{"compound": "amorphous 3:1:2 indium-gallium-zinc oxide", "system": "O atom (of a hydroxyl; neighbours Zn at 2.14 Å (which has 4 O), In at 2.22 Å (6 O), Zn at 2.23 Å (5 O); H at 0.965 Å; 0.97 Å from the defect) at interstitial H (charge -1; as a hydroxyl; nearest metals Ga at 2.6 Å, In at 2.7 Å, In at 2.7 Å, Zn at 2.8 Å and Zn at 2.8 Å)", "method": "LAK on r2SCAN geometries", "remark": "such values missed their lab check; a learned potential made the glass; metals trap two of the electrons, and in HSE06 such forms are almost never as stable as charge +1; includes a lasting rearrangement of the glass", "quadrupole coupling C_Q of ¹⁷O [MHz]": -6.62, "field-gradient asymmetry η": 0.29}
{"compound": "amorphous In-Zn oxide (In:Zn = 1:1)", "system": "O atom (bonded to 3 In and 1 Zn at 2.09 to 2.21 Å), defect-free, quenched sample 7", "method": "r2SCAN", "remark": "such values missed their lab check; a learned potential made the glass", "quadrupole coupling C_Q of ¹⁷O [MHz]": -2.83, "field-gradient asymmetry η": 0.26}